1. SrRu2Si2 in I4/mmm: r²SCAN ⟨q_Bader⟩(Sr) 1.41 e, ⟨q_Bader⟩(Ru) -1.01 e, ⟨q_Bader⟩(Si) 0.31 e